crystal, symmetry, system, theory, remark, result
ZnGaON, Pca21, self-trapped hole, r2SCAN, no self-trapped carrier was found, trapping energy 0.00 eV
CuSe2Cl, #14, -, r2SCAN+rVV10, -, exfoliation energy 18.7 meV/Å²; exfoliation energy 86 meV/atom; layer ionisation energy 5.67 eV; layer electron affinity 4.73 eV
Li-Ga compound Li3Ga2, #166, "(0001) face, half a layer of Li termination above Li and Ga", r2SCAN, -, tensile surface stress averaged over directions 0.6 N/m
Y-Ni-Cu compound YNiCu4, #187, "(10-10) face, YCu termination above Ni and, on the other side, Cu termination above 2 Cu", r2SCAN, -, mean surface energy 1.54 J/m²; mean tensile surface stress averaged over directions 1.6 N/m